crystal & system & method & remark & ¹⁷O quadrupolar coupling constant C_Q [MHz] & quadrupolar asymmetry parameter η$_{Q}$ \\
\hline
InGaZnO$_{4}$ with an amorphous structure & O atom (bonded to 2 In and 1 Ga; to 1 In and 2 Ga without the defect; 1.87 Å from the defect) at an O vacancy (charge +2; the missing O was bonded to 3 In and 1 Ga; nearest metals In at 2.2 Å, Ga at 2.2 Å, In at 2.4 Å, In at 2.9 Å and Zn at 3.5 Å) & DFT-r2SCAN & such values missed their lab check; a learned potential made the glass & 4.51 & 0.18 \\